First-principles data

| compound | symmetry | functional | remark | formation energy from the elements [eV per atom] |
|---|---|---|---|---|
| CaGeO₆Se | P312, #149 | rVV10 | doubtful: it includes the strain energy of another functional's geometry | -1.65 |